a-Si3N4 surface bearing 4.3 NH2 groups and 4.3 NH groups per nm², tricarbonyl(trimethylenemethane)ruthenium adsorbed on a full inhibitor layer of acetic acid (bound by AcOH + NH2* → C2H3O2* + NH3; 4.3 per nm²), less one molecule per cell,, supercell area of 1.16 nm² | transition-state theory on optB88-vdW//r2SCAN+rVV10 (remark: not checked against measurements; one patch of a glass that a learned potential made; the slab has a lower form; with estimated vibrations) | Arrhenius activation energy of molecular desorption at 250 °C 0.72 eV | log10 of the first-order rate constant for molecular desorption in s⁻¹ at 150 °C 8.9 | log10 of the first-order rate constant for molecular desorption in s⁻¹ at 250 °C 10.6 | log10 of the first-order rate constant for molecular desorption in s⁻¹ at 350 °C 11.7
hydrogen-terminated Si(001)-2×1 surface with one antimony atom just beneath the reaction site, reaction H* + H* → H2(g) (recombinative desorption) at neighbouring atoms of two dimers in one row (Si-H and Si-H), surface supercell of 2.36 nm² | RPBE//r2SCAN+rVV10 (remark: r2SCAN+rVV10 missed its lab check on barriers; its electronic state is in doubt) | activation energy 1.42 eV | reverse activation barrier measured from the adsorbed final state 0.44 eV
reaction of adsorbed TiBr2 with adsorbed H to form adsorbed TiBr and adsorbed HBr on the Al-terminated (110) facet of Al3Ti | harmonic transition-state theory on optB88-vdW//rev-vdW-DF2 (remark: the same calculation in rev-vdW-DF2 missed its lab check on barriers; the program warned about an electronic state) | log₁₀(k_−1/s⁻¹), reverse step, per site with θ = 1 for each reacting adsorbate, T = 300 °C 10.8
an isolated pair of neutral Ca and Rh atoms, lowest electronic state found, relative to the separate atoms | scalar-relativistic ωB97M-V (remark: not checked against measurements) | energy relative to the separated atoms at R = 1.2 Å 40.86 eV | energy relative to the separated atoms at R = 1.3 Å 24.20 eV | energy relative to the separated atoms at R = 1.4 Å 13.63 eV | energy relative to the separated atoms at R = 1.5 Å 7.071 eV | energy relative to the separated atoms at R = 1.6 Å 3.145 eV | energy relative to the separated atoms at R = 1.8 Å -0.341 eV
gaseous WCl5(OH2)⁺, singlet, cation of: aquapentachlorotungsten | ωB97X-D3(BJ) (remark: a structure keeps a stray imaginary mode) | maximum bond angle θ(Cl-W-O) 180 degrees
β-Ga2O3 [C2/m], vacancy on O's site, fourfold O site, neutral | r2SCAN (remark: a lower structure may have been missed; this charge state may not be the stable one) | distance from the vacancy to the nearest Ga atom 1.54 Å | vacancy–Ga distance (2nd nearest Ga atom) 1.98 Å | vacancy–Ga distance (3rd to 4th nearest Ga atoms) 2.17 Å
OH-terminated amorphous SiO2 (4.1 OH nm⁻²), reaction O-H* + AlMe3 → O-AlMe2* + CH4 (AlMe3 = trimethylaluminium) at a full inhibitor layer of bis(dimethylamino)dimethylsilane (bound by SiMe2(NMe2)2 + H* → SiC4H12N* + C2H7N; 2.1 per nm²), 1.45 nm² supercell, gas pressure 10 Pa | transition-state theory on ωB97M-V//r2SCAN+rVV10 (remark: not checked against measurements; one patch of a glass that a learned potential made; the slab has a lower form; with estimated vibrations) | activation energy for reaction out of the adsorbed state from the Arrhenius equation at 250 °C 1.30 eV | base-10 logarithm of the unimolecular rate constant from the adsorbed state in s⁻¹ at 250 °C 0.5 | log10(k_−1/s⁻¹) for the reverse step at 250 °C -6.2 | log10 of the reaction probability per surface collision at 250 °C -6.1
clean α-Al2O3(0001), Al atom (in C2H5Al; bonded to C, and to 3 O of the surface) of reacted AlEt3 (split into C2H5Al (on O) and 2 × C2H5 (on Al)), adsorption density 0.73 nm⁻² | PBEsol ΔSCF on r2SCAN+rVV10 geometries (remark: not checked against measurements; other products may be lower) | Al 2p3/2 core-electron binding energy shift (ΔCEBE) from Al attached to 3 C in gaseous Al(C2H5)3 -0.28 eV
the reaction CH3N(C)CHC* → CH3NC* + CHC* on Al/Co-terminated CoAl(110) | RPBE//rev-vdW-DF2 (remark: not checked against measurements; the program warned about an electronic state) | Δ_rE for separately adsorbed species 0.43 eV
dissociative attachment process e + MoCl4(OH) → Cl⁻ + MoCl3(OH) in the gas phase | PBE0-D3(BJ)//ωB97X-D3(BJ) (remark: not checked against measurements) | thermochemical threshold E_th(0 K) -1.29 eV
am-InGaZnO4, O atom (neighbours Ga at 1.91 Å (which has 4 O), Ga at 1.94 Å (4 O), In at 2.20 Å (5 O), Zn at 2.24 Å (4 O); 3.59 Å from the defect) at an O vacancy (charge 0; the missing O was bonded to 1 In, 1 Ga and 2 Zn; nearest metals Ga at 1.7 Å, Zn at 1.8 Å, Zn at 2.3 Å, In at 2.4 Å and Zn at 3.2 Å), broadened by 1 eV, energy scale aligned to the experimental peak of ZnO | LAK with a full core hole on r2SCAN geometries (remark: not checked against measurements; a learned potential made the glass) | cross section at the 1st of 3 maxima in the O K-edge NEXAFS spectrum 1.57 Mb | maximum cross-section σ_max of O K-edge absorption peak 2 of 3 0.80 Mb | O K-edge XANES intensity at the top of peak 3 of 3 (as a cross section) 0.40 Mb
Pd-Al compound PdAl [P2_13], 0.2 atomic percent excess aluminum | RPBE + dilute-defect thermodynamics (remark: the same calculation in r2SCAN missed its lab check on diffusion in compounds) | Q_eff (300 °C, Pd interstitial, formation + migration) 4.44 eV
aqueous cleavage of the Si-H bond of Si(SiH3)(CH3)(OH)-H (a cluster model of silicon with carbon) by F⁻, 3 additional explicit water molecules, 1 M etchant, associative mechanism | LC-ωPBE-D3(BJ)/SMD//B3LYP-D4 (remark: this method missed its lab check; the change with temperature is unreliable) | common logarithm of the transition-state theory (TST) rate per bond per second in 1 molar etchant at 80 °C -2.8
gas-phase dissociative electron attachment e⁻ + BCl3(SMe2) → BCl2(SMe2) + Cl⁻ | ωB97M-V//ωB97X-D3(BJ) (remark: not checked against measurements) | thermochemical threshold E_th(0 K) 1.24 eV
neutral P atom interacting with a neutral Kr atom in vacuum, lowest-energy spin-unrestricted solution found | scalar-relativistic r2SCAN | difference between the numbers of majority- and minority-spin electrons at 1.1 Å 1 | difference between the numbers of majority- and minority-spin electrons at 1.2 Å 1 | difference between the numbers of majority- and minority-spin electrons at 1.3 Å 1 | difference between the numbers of majority- and minority-spin electrons at 1.4 Å 1 | difference between the numbers of majority- and minority-spin electrons at 1.5 Å 1 | difference between the numbers of majority- and minority-spin electrons at 1.6 Å 1
gaseous Ru(O)H2, name: dihydridooxoruthenium | ωB97M-V//ωB97X-D3(BJ) | Ru 4d contribution to the hole orbital after ionisation without geometry relaxation 53 % | O 2p contribution to the hole orbital after ionisation without geometry relaxation 33 % | Ru 5s contribution to the hole orbital after ionisation without geometry relaxation 10 % | RMS radius of the vertically ionized orbital 1.4 Å